WSeTe (Cmc2_1) / rev-vdW-DF2 / energy relative to the Pnnm ordering 13.83 meV per atom